C₁₀H₆Cl₄O₂P₂ (space group P2₁) was studied in r²SCAN+rVV10, where its bulk-to-shear modulus ratio equals 2.06, its longitudinal wave speed cL equals 3.20 km/s, its shear sound velocity equals 1.74 km/s, its Debye-averaged speed of sound equals 1.94 km/s, its T_Debye equals 241 K and its minimum phonon thermal conductivity equals 0.65 W m⁻¹ K⁻¹.
Within r²SCAN, Cu3TaSe2S2 (space group Cmm2) is found to have a bulk-to-shear modulus ratio of 1.56, a longitudinal wave speed cL of 3.64 km/s, a shear sound velocity of 2.14 km/s, a Debye-averaged speed of sound of 2.37 km/s, a T_Debye of 253 K and a minimum phonon thermal conductivity of 0.57 W m⁻¹ K⁻¹.